Simulation summary

The 237Np Mössbauer parameters of K3NpO2F5 in I41/a was studied in r²SCAN, where its isomer shift against NpAl2 (Np) equals -54 mm/s.

The 237Np Mössbauer parameters of CsNpSnSe3 in P21/m was studied in r2SCAN+rVV10, where its isomer shift against NpAl2 (Np) equals 23 mm/s.

The 237Np Mössbauer spectrum of Ba3MgNp2O9 in C2 was studied in r²SCAN, where its isomer shift against NpAl2 (Np) equals -39 mm/s.

The 237Np Mössbauer spectrum of Li2CaNpF8 in C2 was studied in r²SCAN, where its isomer shift against NpAl2 (Np) equals -6 mm/s.

Within r2SCAN+rVV10, the 237Np Mössbauer spectrum of Rb3Np2ZrS6 in C2/m is found to have an isomer shift against NpAl2 (Np) of 21 mm/s.

The 237Np Mössbauer parameters of Ac3NpN4 in Pmn21 was studied in r²SCAN, where its isomer shift against NpAl2 (Np) equals -10 mm/s.

Within r2SCAN+rVV10, the 237Np Mössbauer parameters of Ba2CaNpS6 in P21/c is found to have an isomer shift against NpAl2 (Np) of -37 mm/s.

The 237Np Mössbauer parameters of rock salt neptunium monosulfide was studied in r²SCAN, where its isomer shift against NpAl2 (Np) equals 28 mm/s.

The 237Np Mössbauer spectrum of Na2PbNp3S8 in R3m was studied in r2SCAN+rVV10, where its isomer shift against NpAl2 (Np) equals -2 mm/s.

Within r2SCAN+rVV10, the 237Np Mössbauer parameters of Rb3Tb3NpS8 in R-3m is found to have an isomer shift against NpAl2 (Np) of -4 mm/s.

Within r2SCAN+rVV10, the 237Np Mössbauer parameters of RbAgNpTe3 in Cmcm is found to have an isomer shift against NpAl2 (Np) of 8 mm/s.

The 237Np Mössbauer parameters of Rb3K2NpO6 in C2/m was studied in r²SCAN, where its isomer shift against NpAl2 (Np) equals -80 mm/s, its quadrupole coupling (Np) equals -7.91 mm/s, its field gradient Vzz (Np) equals -4.04 ×10²¹ V/m² and its field gradient's asymmetry (Np) equals 0.50.

Within r2SCAN+rVV10, the 237Np Mössbauer parameters of Np2VCl8 in C2/m is found to have an isomer shift against NpAl2 (Np) of 30 mm/s.

The 237Np Mössbauer spectrum of Rb2Tm2NpS6 in C2/m was studied in r2SCAN+rVV10, where its isomer shift against NpAl2 (Np) equals -4 mm/s.

Within r²SCAN, the 237Np Mössbauer spectrum of Na2PdNpO6 in R-3 is found to have an isomer shift against NpAl2 (Np) of -61 mm/s.

The 237Np Mössbauer parameters of Cs2Pt3NpS6 in Fmmm was studied in r2SCAN+rVV10, where its isomer shift against NpAl2 (Np) equals -1 mm/s.

The 237Np Mössbauer parameters of K4NpPu3S8 in R-3m was studied in r2SCAN+rVV10, where its isomer shift against NpAl2 (Np) equals 21 mm/s.

Within r²SCAN, the 237Np Mössbauer parameters of NpB12 (neptunium dodecaboride) in Fm-3m is found to have an isomer shift against NpAl2 (Np) of 4 mm/s.

The 237Np Mössbauer parameters of Ac2PaNpN6 in P21/c was studied in r²SCAN, where its isomer shift against NpAl2 (Np) equals -72 mm/s.

The 237Np Mössbauer parameters of KScNpCl6 in C2/c was studied in r²SCAN, where its isomer shift against NpAl2 (Np) equals 35 mm/s.

Within r²SCAN, the 237Np Mössbauer parameters of Sr2NpMoO6 in P21/c is found to have an isomer shift against NpAl2 (Np) of -32 mm/s.

Within r2SCAN+rVV10, the 237Np Mössbauer spectrum of Rb3Ce2NpS6 in C2/m is found to have an isomer shift against NpAl2 (Np) of 23 mm/s.

The 237Np Mössbauer parameters of Cs2NpO2Br4 in C2/m was studied in r²SCAN, where its isomer shift against NpAl2 (Np) equals -41 mm/s.

Within r²SCAN, the 237Np Mössbauer parameters of NpIr2 in Fd-3m is found to have an isomer shift against NpAl2 (Np) of -4 mm/s and a quadrupole coupling (Np) of 0.00 mm/s.

Within r²SCAN, the 237Np Mössbauer parameters of Na2PbNpO6 in P21/c is found to have an isomer shift against NpAl2 (Np) of -62 mm/s.

Within r2SCAN+rVV10, the 237Np Mössbauer parameters of KNpTe2 in R-3m is found to have an isomer shift against NpAl2 (Np) of 24 mm/s.

The 237Np Mössbauer spectrum of BaNpTiO6 in P-31c was studied in r²SCAN, where its isomer shift against NpAl2 (Np) equals -60 mm/s.

Within r²SCAN, the 237Np Mössbauer parameters of Tl2InNpI6 in R3 is found to have an isomer shift against NpAl2 (Np) of 28 mm/s.

The 237Np Mössbauer parameters of YNiNpO6 in P-31c was studied in r²SCAN, where its isomer shift against NpAl2 (Np) equals -82 mm/s.

Within r2SCAN+rVV10, the 237Np Mössbauer parameters of AgScNpSe4 in Imma is found to have an isomer shift against NpAl2 (Np) of 0.00 mm/s.

Within r²SCAN, the 237Np Mössbauer parameters of EuNpO3 in Pnma is found to have an isomer shift against NpAl2 (Np) of -5 mm/s.

Within r2SCAN+rVV10, the 237Np Mössbauer parameters of Na2YNpSe4 in P2/m is found to have an isomer shift against NpAl2 (Np) of 23 mm/s.